Calculated properties

Compound	System	Method	Remark	Log10 of the equilibrium fractional coverage by the intact molecule, ignoring reactions (250 °C)
pristine (100) surface of TiN	bis(acetylacetonato)dioxomolybdenum adsorbed on a full inhibitor layer of butanethiol (bound by BuSH → C4H9S* + ½ H2; 5.6 per nm²), less one molecule per cell,, 1.78 nm² cell, gas at 10 Pa	transition-state theory on r²SCAN+rVV10	not checked against measurements; its electronic state is in doubt; the reference layer relaxed to a lower form; with estimated vibrations	-9.3